DFT results

HSE06 run on Co4CuAgAl4 in #6 (remark: doubtful: the cell isn't fully relaxed) finished: volume per atom = 13.6 Å^3/atom
r2SCAN+SOC run on TiMo5 in #2 finished: volume per atom = 15.6 Å^3/atom